First-principles data

| compound | space group | theory | remark | calculated band gap [eV] |
|---|---|---|---|---|
| Na4VO4 | P-1 | HSE06 hybrid DFT | - | 2.2 |
| Ti3WB4 | Pm | r2SCAN meta-GGA | - | 0.0 |
| Na4Np3TaN8 | R-3m | HSE06 hybrid DFT | - | 1.7 |
| KTiIO6 | P312 | HSE06 hybrid DFT | - | 3.8 |
| RbKAu4As2 | I-4 | HSE06 hybrid DFT | - | 1.0 |
| C24H16Au2N8Pt | P-1 | HSE06 hybrid DFT | - | 2.6 |
| Cs4CaGe3Br12 | Im-3m | HSE06 hybrid DFT | - | 2.1 |
| C8H10CuN6S2 | P-1 | HSE06 hybrid DFT | - | 3.4 |
| Na3Bi2UTe6 | C2/m | r2SCAN+rVV10 | - | 0.7 |
| K2Ga2Sb2O7 | P-3m1 | HSE06 hybrid DFT | - | 4.4 |
| TaP4 | C2/c | r2SCAN meta-GGA | - | 0.0 |
| Tl4Nd3DyS8 | R-3m | r2SCAN+rVV10 | 4f levels left out | 1.6 |
| NiCo2AsO6 | R3 | HSE06 hybrid DFT | - | 4.0 |
| half-Heusler HoNiBi | - | r2SCAN meta-GGA | 4f levels left out | 0.3 |
| Nb2Mn3Pt4 | C2/m | r2SCAN meta-GGA | - | 0.0 |
| GeClF3 | P2_1 | HSE06 hybrid DFT | - | 6.3 |